First-principles data

With GGA-PBEsol, we obtain for YHfZr2 in P4/mmm a (ρλ)_avg over directions of 7.299 10⁻¹⁶ Ω m², an in-plane ρ_0 × λ (⊥ c) of 7.070 10⁻¹⁶ Ω m², a ρλ along the c-axis of 7.805 10⁻¹⁶ Ω m², a polycrystalline Poisson's ratio ν (Hill average) of 0.302, a polycrystalline longitudinal sound velocity of 4.064 km/s and a v_t (polycrystal) of 2.163 km/s.

With GGA-PBEsol, we obtain for NiCu2Al in I4/mmm a (ρλ)_avg over directions of 7.134 10⁻¹⁶ Ω m², an in-plane ρ_0 × λ (⊥ c) of 7.556 10⁻¹⁶ Ω m², a ρλ along the c-axis of 6.417 10⁻¹⁶ Ω m² and a polycrystalline Poisson's ratio ν (Hill average) of 0.348.

Calculations on Ti2Au in I4/mmm with GGA-PBEsol yield a (ρλ)_avg over directions of 16.65 10⁻¹⁶ Ω m², an in-plane ρ_0 × λ (⊥ c) of 18.54 10⁻¹⁶ Ω m², a ρλ along the c-axis of 13.84 10⁻¹⁶ Ω m², a polycrystalline Poisson's ratio ν (Hill average) of 0.337, a polycrystalline longitudinal sound velocity of 4.774 km/s and a v_t (polycrystal) of 2.365 km/s.

With GGA-PBEsol, we obtain for CoAl3 in P4/mmm a (ρλ)_avg over directions of 9.520 10⁻¹⁶ Ω m², an in-plane ρ_0 × λ (⊥ c) of 9.795 10⁻¹⁶ Ω m², a ρλ along the c-axis of 9.015 10⁻¹⁶ Ω m² and a polycrystalline Poisson's ratio ν (Hill average) of 0.364.

Calculations on SrZn3 in R-3m with GGA-PBEsol yield a (ρλ)_avg over directions of 12.06 10⁻¹⁶ Ω m², an in-plane ρ_0 × λ (⊥ c) of 9.565 10⁻¹⁶ Ω m², a ρλ along the c-axis of 25.21 10⁻¹⁶ Ω m², a polycrystalline Poisson's ratio ν (Hill average) of 0.281, a polycrystalline longitudinal sound velocity of 3.856 km/s and a v_t (polycrystal) of 2.129 km/s.

Calculations on YPt2Ag in I4/mmm with GGA-PBEsol yield a (ρλ)_avg over directions of 15.62 10⁻¹⁶ Ω m², an in-plane ρ_0 × λ (⊥ c) of 15.73 10⁻¹⁶ Ω m², a ρλ along the c-axis of 15.42 10⁻¹⁶ Ω m², a polycrystalline Poisson's ratio ν (Hill average) of 0.325, a polycrystalline longitudinal sound velocity of 4.123 km/s and a v_t (polycrystal) of 2.101 km/s.

Calculations on NbVW2 in P4/mmm with GGA-PBEsol yield a (ρλ)_avg over directions of 6.466 10⁻¹⁶ Ω m², an in-plane ρ_0 × λ (⊥ c) of 6.213 10⁻¹⁶ Ω m², a ρλ along the c-axis of 7.041 10⁻¹⁶ Ω m², a polycrystalline Poisson's ratio ν (Hill average) of 0.365, a polycrystalline longitudinal sound velocity of 5.055 km/s and a v_t (polycrystal) of 2.327 km/s.

With GGA-PBEsol, we obtain for InPtPd2 in P4/mmm a (ρλ)_avg over directions of 9.992 10⁻¹⁶ Ω m², an in-plane ρ_0 × λ (⊥ c) of 11.17 10⁻¹⁶ Ω m², a ρλ along the c-axis of 8.253 10⁻¹⁶ Ω m², a polycrystalline Poisson's ratio ν (Hill average) of 0.361, a polycrystalline longitudinal sound velocity of 4.411 km/s and a v_t (polycrystal) of 2.054 km/s.

Calculations on La3C in R-3m with GGA-PBEsol yield a (ρλ)_avg over directions of 13.59 10⁻¹⁶ Ω m², an in-plane ρ_0 × λ (⊥ c) of 13.14 10⁻¹⁶ Ω m², a ρλ along the c-axis of 14.57 10⁻¹⁶ Ω m², a polycrystalline Poisson's ratio ν (Hill average) of 0.317, a polycrystalline longitudinal sound velocity of 2.627 km/s and a v_t (polycrystal) of 1.361 km/s.

Calculations on CaPtAuIn in R3m with GGA-PBEsol yield a (ρλ)_avg over directions of 11.51 10⁻¹⁶ Ω m², an in-plane ρ_0 × λ (⊥ c) of 9.588 10⁻¹⁶ Ω m², a ρλ along the c-axis of 19.17 10⁻¹⁶ Ω m², a polycrystalline Poisson's ratio ν (Hill average) of 0.296, a polycrystalline longitudinal sound velocity of 2.954 km/s and a v_t (polycrystal) of 1.591 km/s.

Calculations on Ta2AuMg in P4/mmm with GGA-PBEsol yield a (ρλ)_avg over directions of 9.042 10⁻¹⁶ Ω m², an in-plane ρ_0 × λ (⊥ c) of 7.176 10⁻¹⁶ Ω m², a ρλ along the c-axis of 18.84 10⁻¹⁶ Ω m², a polycrystalline Poisson's ratio ν (Hill average) of 0.364, a polycrystalline longitudinal sound velocity of 3.757 km/s and a v_t (polycrystal) of 1.737 km/s.

Calculations on PtPdAgSi in P4mm with GGA-PBEsol yield a (ρλ)_avg over directions of 12.73 10⁻¹⁶ Ω m², an in-plane ρ_0 × λ (⊥ c) of 12.08 10⁻¹⁶ Ω m², a ρλ along the c-axis of 14.26 10⁻¹⁶ Ω m², a polycrystalline Poisson's ratio ν (Hill average) of 0.375, a polycrystalline longitudinal sound velocity of 4.356 km/s and a v_t (polycrystal) of 1.947 km/s.

Calculations on CaAg2Ge in R-3m with GGA-PBEsol yield a (ρλ)_avg over directions of 19.79 10⁻¹⁶ Ω m², an in-plane ρ_0 × λ (⊥ c) of 16.66 10⁻¹⁶ Ω m², a ρλ along the c-axis of 31.74 10⁻¹⁶ Ω m², a polycrystalline Poisson's ratio ν (Hill average) of 0.302, a polycrystalline longitudinal sound velocity of 3.255 km/s and a v_t (polycrystal) of 1.732 km/s.

With GGA-PBEsol, we obtain for NiAu2In in P4/mmm (at the lattice parameters of PdAu2In) a (ρλ)_avg over directions of 9.348 10⁻¹⁶ Ω m², an in-plane ρ_0 × λ (⊥ c) of 9.215 10⁻¹⁶ Ω m² and a ρλ along the c-axis of 9.627 10⁻¹⁶ Ω m².